Computed values

1. F sitting interstitially at the (211) twin boundary in MoSi2 (C11b structure), solute coverage of one atom per 0.85 nm²: r²SCAN (remark: not checked against measurements) solute-induced change in the work of separation per solute atom in the Rice-Wang model, lowest-energy site on either fracture surface (negative = embrittling) -3.64 eV, change in ideal work of separation per area, solute in its most stable free-surface site on either side -0.68 J/m^2, surface segregation energy from an interstitial site in bulk MoSi2, solute at its most stable site on either fracture surface (negative if bound) -6.71 eV
2. TaN (tantalum mononitride) (P-6m2, hexagonal), C bound to the N vacancy: r2SCAN+rVV10 on rescaled r2SCAN geometries (remark: not checked against measurements) log10 of the vacancy-to-host-atom ratio at which half of the carbon is trapped at 100 °C -131.1, log10 of the vacancy-to-host-atom ratio at which half of the carbon is trapped at 400 °C -72.3, log10 of the vacancy-to-host-atom ratio at which half of the carbon is trapped at 800 °C -45.1
3. bond-breaking step that turns adsorbed AlClI into adsorbed AlCl plus iodine adatom on Al/Sc-terminated Al3Sc(111): harmonic transition-state theory on r2SCAN+rVV10//rev-vdW-DF2 (remark: the same calculation in rev-vdW-DF2 missed its lab check on barriers) log₁₀ of the forward rate constant kf (s⁻¹) at 200 °C 12.2, log₁₀ of the forward rate constant kf (s⁻¹) at 300 °C 12.3, log₁₀ of the forward rate constant kf (s⁻¹) at 400 °C 12.3, log10 of the site-normalized backward rate constant in s⁻¹ at unit coverages, 300 °C 9.4
4. otherwise clean Si(001)-(2×1) surface, band of the Si-H stretch of SiH bonded to three Si (one mode per cell) at the reacting site before the step H* + Cl* → HCl(g) (at neighbouring atoms of two dimers in one row (Si-H and Ge-Cl)), 2.4 nm² surface cell: PBEsol (remark: not checked against measurements) absolute IR intensity A per cell (E-field perpendicular to the surface) 6.0 km/mol
5. 4H-SiC (P63mc), interstitial N next to interstitial N, 4H polytype, charge -2, Cs symmetry, local vibrational mode: the 2nd highest of 6 found about its light atoms, mainly a stretch of C-N: HSE06 at r2SCAN's lattice (remark: further local modes may be missing) harm. freq. 1177 cm^-1
6. Al(111) slab, initially bare, with I surface coverage of 4.8 atoms per square nanometre, reaction I(g) → I(surface), 0.83 nm² supercell: RPBE//r2SCAN+rVV10 (remark: r2SCAN+rVV10 missed its lab check) mean ΔE_rxn from zero up to this coverage -1.96 eV
7. Ru(0001), with a quarter layer of O in hcp hollows (2×2), N atom (in C2H6N; bonded to 2 C, and to Ru of the surface) of reacted Sn(NMe2)4 (split into C6H18N3Sn (on Ru) and C2H6N (on Ru)), coverage 0.99 per nm²: r2SCAN+rVV10 (remark: other products may be lower) d(N–C) 1.45 Å, N–Ru bond length to the surface 1.95 Å, height relative to the topmost heavy atom of the surface before adsorption 0.9 Å
8. amorphous InGaZnO4 of low density (4.75 g/cm³), O atom (neighbours Ga at 1.88 Å (which has 3 O), Zn at 2.08 Å (4 O), In at 2.18 Å (5 O), In at 2.48 Å (6 O); 2.57 Å from the defect) at an O vacancy holding one H (charge +1; as H on metal; the missing O was bonded to 2 Ga and 1 Zn; nearest metals Ga at 1.7 Å, Ga at 1.9 Å, Zn at 2.3 Å, Ga at 3.6 Å and In at 3.8 Å): LAK ΔSCF on r2SCAN geometries (remark: not checked against measurements; a learned potential made the glass; without the cell's charged background, about 0.2 eV higher per unit of positive charge) O 1s core-level binding energy shift relative to the O average in the defect-free film 0.57 eV
9. NiAl (nickel monoaluminide) (Pm-3m, cubic), unsupported nanowire of diameter 1.49 nm with its axis along [111], made, modeled as a periodic Al37Ni37 cell of 74 atoms: RPBE on rescaled r2SCAN geometries electronic density of states at the Fermi energy, N(EF) 0.556 states/(eV atom)
10. two Sc atoms substituting for Al, paired, at the 180° domain wall on (10-10) in wurtzite AlN, IDB* zigzag wall, q = 0, defect sites (0.333, 0.667, 0) and (-0.333, 0.333, -0.5) in the paraelectric reference cell, 93 Å² of wall per defect, wall kept planar as it moves: PBEsol on r2SCAN+rVV10 geometries (remark: not checked against measurements) overall activation energy for the domain wall to cross the defect, easier direction 3.030 eV, overall activation energy for the domain wall to cross the defect, harder direction 3.069 eV, total barrier to moving the same area of domain wall with no defect present 2.868 eV
11. gaseous Co(SiH3), name: (silyl)cobalt: binary-encounter-Bethe (BEB) theory on Hartree-Fock orbitals with an ωB97M-V threshold (remark: not checked against measurements; Hartree-Fock's electronic state may differ from DFT's) 8 eV total electron ionisation (EI) cross-section 0.0183 Å², 10 eV total electron ionisation (EI) cross-section 0.416 Å², 12 eV total electron ionisation (EI) cross-section 1.03 Å², 15 eV total electron ionisation (EI) cross-section 2.36 Å², 20 eV total electron ionisation (EI) cross-section 4.29 Å², 30 eV total electron ionisation (EI) cross-section 6.66 Å²
12. the gas-phase dissociation BCl2(OMe) → BCl2 + OCH3: PBE0-D3(BJ)//ωB97X-D3(BJ) (remark: not checked against measurements) BDE(0 K) 5.57 eV
13. OH-terminated a-WO3 (4.1 OH/nm²) as a model for tungsten native oxide, reaction [C4H9S]* + MoCl5 → Cl* + [C4H9S]MoCl4 at a full inhibitor layer of butanethiol (bound by BuSH + OH* → C4H9S* + H2O; 4.1 per nm²), less one molecule per cell,, 1.46 nm² surface unit cell, gas-phase pressure of 10 Pa: transition-state theory on r2SCAN+rVV10 (remark: not checked against measurements; from a constrained structure, not a true saddle; one patch of a glass that a learned potential made; with estimated vibrations) log10 of the net rate per site in s⁻¹ at 250 °C, ignoring competing reactions -1.9, log10 of the net rate per site in s⁻¹ at 400 °C, ignoring competing reactions -1.5, log10 of the net rate per site in s⁻¹ at 550 °C, ignoring competing reactions -1.3
14. overall ALD reaction MoBr4(g) + 2 CH3CH(CH3)OH(g) → Mo(s) + 2 CH3C(CH3)O(g) + 4 HBr(g): ωB97M(2) with measured sublimation enthalpies (remark: the same calculation in ωB97M-V missed its lab check) heat of reaction at 298 K (ΔH) 1.37 eV
15. amorphous SiO2 with 4.1 OH per 100 Å² of surface, 2,2,6,6-tetramethyl-3,5-heptanedione (enol) adsorbed, 1.45 nm² surface unit cell, gas-phase pressure of 10 Pa: transition-state theory on r2SCAN+rVV10 (remark: not checked against measurements; one patch of a glass that a learned potential made; the slab has a lower form) log10 of the equilibrium site occupancy (fraction of sites) by the intact molecule at 250 °C, neglecting reactions -3.3
16. the gas-phase dissociative electron attachment e⁻ + MoCp(allyl)(CO) → MoCp(allyl)⁻ + CO: ωB97M-V//ωB97X-D3(BJ) (remark: not checked against measurements; a ground state's spin is unsure) reaction threshold energy from thermochemistry at 0 K 1.03 eV
17. the gas-phase ion-pair formation e⁻ + BCl2(OSiMe3) → BCl(OSiMe3)⁺ + Cl⁻ + e⁻: B2GP-PLYP-D3(BJ)//ωB97X-D3(BJ) (remark: not checked against measurements) reaction threshold energy from thermochemistry at 0 K 7.43 eV
18. In 4-atom cluster supported on TiN(111) with a complete O layer occupying the next layer of N sites, without surface reaction: PBEsol (remark: the same calculation in r2SCAN+rVV10 missed its lab check; an idealized termination) energy of the heaped or upright form less the flat-lying form 0.60 eV
19. the gas-phase dissociative electron attachment e⁻ + SnMe3(OSiH3) → SnMe2(OSiH3)⁻ + CH3: B2GP-PLYP-D3(BJ)//ωB97X-D3(BJ) (remark: not checked against measurements) reaction threshold energy from thermochemistry at 0 K 0.71 eV
20. IrAl (Pm-3m, cubic), disorder due to antisite defects, LRO parameter 0.91, ordered = 1, random = 0: r2SCAN on PBEsol geometries (remark: a cell changed shape, which a film might not allow) electronic density of states at the Fermi energy, N(EF) 0.24 states/(eV atom), E − E_perfect per atom 0.123 eV per atom
21. GSF configuration at 50% of the 1/6[11-2] slip vector on (111) in a chemically disordered fcc Cu0.75Au0.25 alloy, neglecting segregation: r²SCAN (remark: not checked against measurements) GSF energy 135 mJ/m²
22. In_Se point defect in suspended monolayer 2H-WSe2: rev-vdW-DF2 (remark: such values missed their lab check) donor level (+/0) above Ev 0.43 eV, donor ionization energy (+/0) 1.16 eV, (+1/0) charge transition level relative to the vacuum level -4.88 eV, acceptor ionization energy (0/-) 1.42 eV, acceptor level (0/-) below Ec 0.18 eV, (0/-1) charge transition level relative to the vacuum level -3.89 eV
23. surface-hydroxylated anatase TiO2(001) (4.7 OH_t/nm²), surface O atom (bonded to Ti, and to Ti of the adsorbate; 0.2 Å below the adsorbate-free surface's top heavy atom) beside the adsorbed product of the step O-H* + Ti(OiPr)4 → O-Ti(OiPr)3* + iPrOH, surface coverage 0.78 nm⁻²: r2SCAN+rVV10 (remark: the real surface's full reconstruction is left out; the product may have lower forms) d(O–Ti) 1.73 Å, bond length between surface O and adsorbate Ti 1.92 Å
24. Cu (copper) (Fm-3m, cubic), (111) cleavage with La replacing Cu atoms at the fracture plane, 4.52 La atoms/nm² (1 per 4 primitive surface cells), charge-neutral supercell, cleaved between atomic layers 2.06 Å apart: PBEsol on rescaled r2SCAN geometries (remark: not checked against measurements; the guests by themselves already part the crystal) change in unrelaxed cleavage energy per La atom with respect to the pristine crystal -2.15 eV, ideal cleavage strength (rigid separation, estimated at the opening where the r2SCAN stress peaks) 7.77 GPa, estimated change in peak cohesive stress (σ_max − σ_max,pure)/σ_max,pure at the r2SCAN peak-traction opening -67.2 %
25. bare CoSi2(111) slab whose topmost trilayer is Si–Co–Si, C atom (in C6H16NSi; bonded to H, N and 2 C; one of 2 alike) of reacted SiH3(NiPr2) (split into C6H16NSi (on Co and Si) and H (on Co and Si)), surface coverage 0.91 nm⁻²: PBEsol ΔSCF on r2SCAN+rVV10 geometries (remark: not checked against measurements; other products may be lower) core-level C 1s binding-energy shift (relative to C bonded to H, N and 2 C in gaseous SiH3(NiPr2), after adding the adsorbate-free surface's work function) -0.78 eV
26. YZn3 (Pnma, orthorhombic), r2SCAN-relaxed structure, b < a < c: PBEsol average Fermi velocity 4.61 ×10⁵ m/s
27. monoclinic hafnia, C_O, O site with 3 Hf ligands, mean bond length 2.08 Å, net spin moment 0 μB when the charge is +4 and 1 μB when it is +3, metastable geometry at charge +3: r2SCAN + one-dimensional multiphonon theory with HSE06 coupling (remark: it has rearranged away from the named sites; other routes probably dominate; depends on where the coupling is taken; such values missed their lab check badly, and real capture can be far faster) σn (direct multiphonon, 300 K, q = +4) 7.8e-20 cm²
28. unimolecular decomposition TaF5(C2H4)⁻ → F + TaF4(C2H4)⁻ in vacuum: ωB97M-V//ωB97X-D3(BJ) (remark: not checked against measurements) dissociation energy at 0 K 4.73 eV
29. reaction In(NH2)3(g) + e⁻ → In(NH2)2⁺(g) + NH2⁻(g) + e⁻: r2SCAN-D4//ωB97X-D3(BJ) (remark: not checked against measurements) reaction threshold energy from thermochemistry at 0 K 9.00 eV
30. Si2N2O (Cmc21), Sb on Si's site, charge -1: r²SCAN (remark: such values missed their lab check) initial-state chemical shift of the silicon 2p binding energy for one atom 3.5 Å from the centre of the defect, referenced to the perfect lattice -0.69 eV, initial-state chemical shift of the nitrogen 1s binding energy for one atom 3.5 Å from the centre of the defect, referenced to the perfect lattice -0.69 eV, initial-state chemical shift of the nitrogen 1s binding energy for one atom 3.9 Å from the centre of the defect, referenced to the perfect lattice -0.93 eV
31. process e⁻ + Be(OH)2 → Be(OH)⁻ + OH (DEA, gas phase): CCSD(T)//ωB97X-D3(BJ) (remark: not checked against measurements) reaction threshold energy from thermochemistry at 0 K 5.13 eV
32. pseudomorphic V on Cu(110): rev-vdW-DF2 (remark: the same calculation in r2SCAN+rVV10 missed its lab check on wetting; a layer relaxed to another structure in this method) incremental formation energy per atom of layer 3 vs. unstrained bulk metal 0.14 eV